Computed values

crystal	symmetry	system	theory	result
intermetallic Ta3W4Ag	Pm, monoclinic	-0.5% uniaxial strain along [010]	r²SCAN	computed VBM–CBM gap 0.0 eV
Ca2CdZnO4 (calcium cadmium zinc oxide)	P4/mmm, tetragonal	-	SevenNet-0 (machine-learned potential)	E_f -2.1 eV/atom